DFT results

Compound & System & Theory & Remark & Ga 2p core-level binding energy shift relative to the Ga average in the defect-free film [eV] \\
\hline
low-density a-InGaZnO$_4$ (ρ = 5.24 g/cm³) & Ga atom (neighbours O at 1.75, 1.80 and 1.80 Å; nearest metal Zn at 2.78 Å; 2.29 Å from the defect) at an O vacancy (charge +2; the missing O was bonded to 2 Ga and 1 Zn; nearest metals Ga at 2.3 Å, Ga at 2.8 Å, Zn at 3.4 Å and In at 4.0 Å) & r2SCAN ΔSCF & not checked against measurements; a learned potential made the glass; without the cell's charged background, about 0.2 eV higher per unit of positive charge & 0.93 \\